Simulation summary

With DFT-PBE, we obtain for ordered Mg0.8Zn0.2Se [C2/m, #12] a mean distance from the Se site to its 6 nearest neighbours of 2.741 Å. Calculations on ordered Mg0.75Zn0.25Se [C2/m, #12] with DFT-PBEsol yield a mean distance from the Se site to its 6 nearest neighbours of 2.705 Å. With DFT-PBE, we obtain for Hf2Li6Se7 [C2/c, #15] a mean distance from the Se site to its 6 nearest neighbours of 2.700 Å.